Crystal, Symmetry, System, Theory, Result
NiAu, P4/nmm, "(101) surface, 10.4 Å film", DFT (r2SCAN), avg. NN distance rNN 2.498 Å; extent of the slab's atomic coordinates along the surface normal 8.996 Å; minimum interatomic distance 2.324 Å
Pd2NiGe4, No. 166, "(11-20) facet, 3.9 Å thick film", DFT (r2SCAN), avg. NN distance rNN 2.388 Å; extent of the slab's atomic coordinates along the surface normal 2.126 Å; minimum interatomic distance 2.278 Å
Ti3Nb3GeSi2, -, "(10-10) thin film, thickness t ≈ 12 Å (ordered-cell indices), Pt substitution at the outermost Si sites", DFT (PBEsol), avg. NN distance rNN 2.573 Å; thickness t measured between outermost atomic centres 10.34 Å; minimum distance d_min from a substitution site to any atom in the rest of the slab 2.551 Å
Ca2MgCu4, No. 140, "(101) facet, 15.0 Å thick film", DFT (r2SCAN), avg. NN distance rNN 2.556 Å; extent of the slab's atomic coordinates along the surface normal 14.49 Å; minimum interatomic distance 2.314 Å